First-principles data

## α-cristobalite SiO<sub>2</sub>(101) with a single-silanol density of 4.9 nm⁻², band of the Si-O stretch of OH bonded to Si (mixed with the motion of the slab's own bonds; the lower in wavenumber of 2 such; one mode per cell) at the reacting site after the step O-SiMe3* + ZrCl4 → O-ZrCl3* + SiMe3Cl (earlier: SiMe3(NMe2) binds at O-H and loses NMe2 as HNMe2), 1.6 nm² per periodic cell
GGA-PBEsol results
remark: not checked against measurements; the product may have lower forms
infrared intensity (per cell, field normal to the surface): 60 km/mol

## otherwise H-passivated Si(001)-(2×1) surface, band of the antisymmetric Ge-H stretch of GeH3 bonded to Ge (2 modes per cell) at the reacting site after the step Ge2H6(g) → Ge2H5* + H* (at the two atoms of one dimer (bare Si and bare Ge)), 2.4 nm² per periodic cell
GGA-PBEsol results
remark: not checked against measurements; the product may have lower forms; rough, from few k-points
infrared intensity (per cell, summed over both in-plane directions): 230 km/mol

## β-Si3N4(0001) with 6.0 NH2 and 6.0 NH per nm², band of the symmetric Si-N stretch of NH bonded to two Si (mixed with the motion of the slab's own bonds; bend of SiH bonded to two Cl and N; one mode per cell) at the reacting site after the step N-H* + SiHCl3 → N-SiHCl2* + HCl, 1.5 nm² cell
r²SCAN+rVV10 results
remark: not checked against measurements; the product may have lower forms; less sure, as it couples to atoms that were held
infrared intensity (per cell, field normal to the surface): 0.2 km/mol